First-principles data

compound  space group  system  functional  remark  ionization energy [eV]
LiCdPSe4  I-4  (100) surface, 6.2 Å film  DFT (LDA)  -  6.03
HgTl4S2 (100)  P-1  15.5 Å thick film  HISS+SOC  -  4.90
Cd2HgTe3 (110)  Cmc21  13.8 Å thick film  hybrid DFT (HSE06)  -  5.70
ZnGaNO (010)  Pmc21  16.7 Å thick film  hybrid DFT (HSE06)  -  6.41
WMo3Se4Te4  Cm  isolated sheet, N = 2 layers  HLE16  doubtful  6.70
CsAlTe2 (100)  I4/mcm  9.0 Å thick film  DFT (PBEsol)  -  5.30
GaSF  -  isolated sheet  hybrid DFT (HSE06)  doubtful  7.84
CaBiO2I (110)  Cmcm  20.9 Å thick film  DFT (PBEsol)  -  5.24
Cd2HgS3 (11-20)  P3m1  4.1 Å thick film  DFT (PBEsol)  -  5.79
ZrW2O8  P-3m1  isolated sheet, 1L nanosheet  rVV10  -  9.00
ordered GaP0.75Sb0.25 (010)  Cm  4.0 Å thick film  HISS+SOC  -  6.04
BaScAgS2Se (110)  Cmcm  3.8 Å thick film  HISS  -  5.17
Cu2CdSiSe3Te (010)  Cm  8.2 Å thick film  DFT (PBEsol)  -  5.40
CoAsTe (001)  P213  8.9 Å thick film  DFT (PBEsol)  -  4.73
La3NPBi (110)  P21/m  7.7 Å thick film  r2SCAN+D3(BJ)-ATM+SOC  -  3.33
Ta2W2S7Se  Cm  sheet, 1 layer  DFT (LDA)  doubtful  5.99
PbCdOCl2  P21/c  (010) surface, 12.1 Å film  hybrid DFT (HSE06)  -  7.84
CoPS  P21/c  (001) surface, 13.3 Å film  vdW-DF3-opt1  -  5.17
Mg2Si (100)  P4/nmm  4.1 Å thick film  sX-LDA  -  3.42
MgCoO3  R-3  (0001) surface, 9.0 Å film  hybrid DFT (HSE06)  -  9.12
ScInS2 (11-20)  R-3m  5.5 Å thick film  DFT (r2SCAN)  -  4.44
Rb2Au2SeTe (010)  Amm2  7.0 Å thick film  DFT (r2SCAN)  doubtful: the cells may differ in a second way, such as a distortion that only some of them made, so their differences needn't come from the stated change  4.62
SrNiF6 (11-20)  R-3m  10.7 Å thick film  DFT (r2SCAN)  -  9.32
FeTa2O6 (010)  C2/m  7.5 Å thick film  DFT (PBEsol)  -  3.63